Computed values

Crystal & Case & Method & Remark & Result \\
\hline
α-cristobalite SiO2(101) with 4.9 single silanols per nm² & band of the symmetric Ga-O stretch of OH bonded to Ga (mixed with the Ga-O stretch of O bonded to Ga and Si; one mode per cell) at the reacting site before the step Ga-O-H* + HfCl4 → Ga-O-HfCl3* + HCl (earlier: GaMe3 binds at O-H and loses Me as CH4, then H2O replaces the grafted group's Me with OH, releasing CH4 (twice)), 1.6 nm² cell & r2SCAN+rVV10 & - & mean length of the stretching bonds 1.813 Å; Cartesian force constant between the bond's two atoms (along the bond) 17.6 eV/Å² \\
β-Si3N4(0001) covered with OH (6.0 nm⁻²) and NH (6.0 nm⁻²) & band of the Si-O stretch of OH bonded to Si (mixed with the antisymmetric Si-N stretch of NH bonded to two Si; one mode per cell) at the reacting site after the step O-H* + HfCl4 → O-HfCl3* + HCl, A_cell = 1.5 nm² & DFT (PBEsol) & the product may have lower forms & mean length of the stretching bonds 1.641 Å \\
H–Si(100)(2×1) with one Si–H bond per dimer atom & band of the C-C stretch of CH3 bonded to C (mixed with the rock of CH3 bonded to C; skeletal bend at C bonded to three C and N; the highest in wavenumber of 3 such; 4 modes per cell) at the reacting site after the step Si-H* + Mo(NtBu)2(NMe2)2 → Si-Mo(NtBu)2(NMe2)* + HNMe2, A_cell = 1.2 nm² & DFT (PBEsol) & the product may have lower forms & mean length of the stretching bonds 1.531 Å \\
adsorbate-free (-111) face of monoclinic-phase HfO2 & band of the antisymmetric Si-Cl stretch of Cl bonded to Si (one mode per cell) at the reacting site after the step SiCl4 → SiCl3* + Cl*, A_cell = 1.3 nm² & DFT (PBEsol) & the product may have lower forms & mean length of the stretching bonds 2.030 Å \\
pristine Ru(0001) slab & band of the antisymmetric Ru-N stretch of NH2 bonded to two Ru (2 modes per cell) at the reacting site after the step N2H4 → NH2* + NH2* (N2H4 dissociates at its N-N bond), A_cell = 1.0 nm² & DFT (PBEsol) & the product may have lower forms & mean length of the stretching bonds 2.094 Å \\